First-principles data

| crystal | space group | system | method | remark | result |
|---|---|---|---|---|---|
| ScMgTe2 | R-3m | H_{i} | r2SCAN | sensitive to the k-mesh | interstitial hydrogen binding energy 0.38 eV |
| Ni2Y5Sb | I4/mcm | H_{i} | r2SCAN | in a cell of 16 atoms | interstitial hydrogen binding energy 1.10 eV; relaxation volume Ω_rel of an interstitial hydrogen atom 0.8 Å^3 |
| Be4NiCo3 | Im-3m | H_{i} | r2SCAN | - | interstitial hydrogen binding energy -0.18 eV; relaxation volume Ω_rel of an interstitial hydrogen atom 2.4 Å^3; total magnetic moment of the cell with one extra H atom relative to the pristine cell 0.00 Bohr magnetons |
| AlLi3As2 | Cmce | H_{i} | r2SCAN | - | interstitial hydrogen binding energy -1.69 eV; relaxation volume Ω_rel of an interstitial hydrogen atom 4.5 Å^3; total magnetic moment of the cell with one extra H atom relative to the pristine cell 0.99 Bohr magnetons |